Simulation summary

Formula, Symmetry, Method, Result
SnGeO4, Cmmm, HSE06, computed least direct gap 3.05 eV
LaSi2P6, Cmc21, r2SCAN+rVV10, formation energy -0.6 eV/atom